Zn6SeTe5 in Cm, Al substituting for Zn (site 3 of 6), 1 in 18; GGA-PBEsol (remark: doubtful); energy of substitution: 0.9 eV
Ba$_{2}$Au$_{3}$Cu in Fmmm, neutral vacancy on the barium sublattice (next to 10 Au and 2 Cu), vs. pure elements, 36 atoms/cell; PET-OMAD-S (machine-learned potential); E$_{form}$: 3.1 eV
PbSnSTe in Cm, (010) surface, 4.3 Å slab; HSE; electron affinity (EA): 3.2 eV
LiLa2FeO6 in R-3, Hf substituting for La, 1 in 8; HSE (remark: not the ground state); calculated HOMO-LUMO gap: 2.070 eV; total spin moment per cell: 11 μ_B; largest local magnetic moment (spin contribution): 2.808 μ_B
Al2SnIBr5 in P1; HSE06+D3; volume: 37 Å3/atom
NbIr in P4/mmm, silver on the iridium site, site fraction 1/16; GGA-PBEsol; energy of substitution: 1.5 eV
RuAl12 in Im-3, (001) surface, 3.7 Å film; r²SCAN; workfunction: 4.1 eV
SrRh$_{2}$Zn, thin film exposing the (11$\bar{2}$0) face, film thickness ~11 Å, plane indexed on the ordered lattice, Ru replacing the outermost Rh atoms; HSE; workfunction: 3.7 eV
Ca$_{2}$Pd$_{6}$Ga in C2/m; GGA-PBEsol; density of states N(E) averaged over approximately E$_{F}$ ± 0.4 eV: 0.405 states/eV per atom; modulus of rigidity (Hill average): 37.22 GPa; Hill Young's modulus E$_{H}$: 100.8 GPa; isotropic Poisson ratio (VRH): 0.354; longitudinal sound speed in the polycrystalline material: 4.465 km/s; isotropic aggregate V$_{S}$: 2.124 km/s
LaRh$_{6}$Se$_{8}$ in R$\bar{3}$, neutral interstitial carbon atom, vs. pure elements, 30 atoms/cell; GGA-PBEsol; E$_{form}$: 2.4 eV
SnGe3O6 in R3; rev-vdW-DF2; effective mass of electrons: 1.28 m_0
Li$_{4}$CuCl$_{5}$ in R3m, neutral vacancy on the chlorine sublattice (site 4 of 5), 40-atom host supercell; SCAN; total spin moment per cell: 1 μ_B; largest local magnetic moment (spin contribution): 0.031 μ_B
CoNiCuAl in F$\bar{4}$3m, germanium on the aluminum site, site fraction 1/8; TM (remark: doubtful: it includes the strain energy of another functional's geometry); energy of substitution: -0.1 eV
Y$_{8}$Zn$_{2}$In in C2/m; GGA-PBEsol; K$_{0}$: 51 GPa
NiAs-type PtSn, arsenic on the tin site, site fraction 1/24; GGA-PBEsol; density of states N(E) averaged over approximately E$_{F}$ ± 0.4 eV: 0.339 states/eV per atom
CoPtPdNi in I$\bar{4}$m2; BLYP; density of states N(E) averaged over approximately E$_{F}$ ± 0.2 eV: 1.230 states/eV per atom; average v$_{F}$: 2.881 10⁵ m/s; degree of spin polarisation around E$_{F}$: -61.52 %; largest local magnetic moment (spin contribution): 1.846 μ_B